Simulation summary

With binary-encounter-Bethe (BEB) theory on Hartree-Fock orbitals with an ωB97M-V threshold, we obtain for gaseous RhCl(OH) (name: chloro(hydroxo)rhodium) (remark: not checked against measurements; Hartree-Fock's electronic state may differ from DFT's) a Maxwellian electron-impact ionization rate coefficient at T_e = 2 eV of 2.2e-16 m³/s, a Maxwellian electron-impact ionization rate coefficient at T_e = 3 eV of 1.9e-15 m³/s, a Maxwellian electron-impact ionization rate coefficient at T_e = 5 eV of 1.2e-14 m³/s and a Maxwellian electron-impact ionization rate coefficient at T_e = 10 eV of 6.5e-14 m³/s. Calculations on an isolated pair of neutral Ti and Ta atoms (lowest electronic state found, head-on collision, by centre-of-mass energy) with scalar-relativistic LDA (remark: not checked against measurements; lacks spin-orbit coupling, which matters here) yield a distance of closest approach at 1 eV of 1.557 Å, a distance of closest approach at 3 eV of 1.516 Å, a distance of closest approach at 10 eV of 1.412 Å, a distance of closest approach at 30 eV of 1.258 Å and a distance of closest approach at 100 eV of 1.040 Å. Calculations on pivalic acid adsorbed on bare Cu(111) (0.88 nm² cell, gas at 10 Pa) with transition-state theory on rev-vdW-DF2//r2SCAN+rVV10 (remark: this method missed its lab check on desorption) yield a log10 of the fractional coverage of physisorbed or chemisorbed intact molecules in equilibrium with the gas at 250 °C, not counting reactions of -7.6. With rev-vdW-DF2, we obtain for a vacancy of Mo beside a vacancy of S in free-standing monolayer 2H-MoS2 (remark: such values missed their lab check) a charge-state transition level (0/1+) referenced to the VBM of -0.08 eV, a charge-state transition level (0/1+) under the CBM of 1.81 eV, a position of the +1/0 defect transition level relative to E_vac of -6.24 eV, a charge-state transition level (1-/0) referenced to the VBM of 1.04 eV, a charge-state transition level (1-/0) under the CBM of 0.68 eV and a position of the 0/-1 defect transition level relative to E_vac of -5.12 eV. With TASK, we obtain for O-vacancy defect near the interface of an amorphous Al2O3 film on amorphous InGaZn4O7 (interface 1, depth 3.0 Å into a-Al2O3, 3 aluminum neighbors) (remark: one site in one model; one charge is only metastable; the defect moves or rebonds away from this site; not converged with the cell's size; a lower structure may be missing; the same calculation in HSE06 missed its lab check) a defect level (+2/0) above E_V of a-InGaZn4O7 of 3.08 eV. Calculations on a Zn atom (bonded to 4 O; to 5 O without the defect; 2.43 Å from the defect) at interstitial H (charge +1; as a hydroxyl; nearest metals Zn at 2.2 Å, Zn at 2.4 Å, Zn at 2.5 Å, Ga at 2.7 Å and Zn at 2.9 Å) in amorphous Ga-Zn oxide (Ga:Zn = 2:1) with LAK on r2SCAN geometries (remark: such values missed their lab check; a learned potential made the glass) yield a ⁶⁷Zn quadrupole coupling constant (C_Q) of -21.7 MHz. With r2SCAN, we obtain for the polar Pca2₁ phase of Hf0.5Zr0.5O2 with 3.12 cat.% Ca and compensating vacancies on 1.56% of O sites ((111) film, ε_xx = ε_yy = +2%, single SQS cell (Zr16Hf15CaO63), lowest unconstrained switching pathway found, 32 f.u. switched) (remark: not checked against measurements) a polarization switching barrier of 24.8 meV per formula unit. Calculations on a Br atom (bonded to Hf, and to W of the surface; one of 2 alike) of intact adsorbed HfBr4 on pristine tungsten (110) substrate (adsorbed at a surface density of 0.88 × 10¹⁴ per cm²) with r2SCAN ΔSCF on r2SCAN+rVV10 geometries (remark: its lab check passed, but had no case like this; at best metastable, as a reacted form is lower) yield a Br 3d5/2 BE (vs. E_F, one-point calibration to experiment) of 69.22 eV. Calculations on the gas-phase dissociation GaMeCl⁻ → GaCl⁻ + CH3 with ωB97M-V//ωB97X-D3(BJ) (remark: not checked against measurements) yield a ΔE of dissociation at 0 K of 2.55 eV. Calculations on an O atom (bonded to 2 Ga and 2 Zn; 3.43 Å from the defect) at interstitial H (charge -1; as H on metal; nearest metals In at 1.7 Å, Zn at 2.8 Å, In at 3.1 Å, Ga at 3.2 Å and Ga at 3.2 Å) in amorphous In-Ga-Zn oxide (In:Ga:Zn = 3:2:1) with LAK on r2SCAN geometries (remark: such values missed their lab check; a learned potential made the glass; usually not the lowest form at this charge) yield a ¹⁷O quadrupolar coupling constant C_Q of -3.09 MHz. Calculations on the reaction O-H* + SiMe3Cl + MeNH2 → O-SiMe3* + MeNH2·HCl (first ligand exchange) on SiO2(101) surface (α-cristobalite) bearing 4.9 OH/nm² as single silanols (1.63 nm² surface cell) with r2SCAN+rVV10 yield a d(Si-O) of the new bond, product of 1.67 Å. With ωB97M-V/SMD//B3LYP-D4 with no outer waters, we obtain for [ReO2F3(H2O)] in aqueous solution (geometry: distorted octahedral, multiplicity: 1) an IAO charge on Re of 2.38 e, a mean IAO charge of the coordinated fluorine atoms of -0.53 e, an IAO atomic charge averaged over the oxo O atoms of -0.48 e, a net charge on the water ligand from IAO population analysis of 0.17 e and an intrinsic atomic orbital (IAO) charge of the most positive hydrogen of 0.450 e.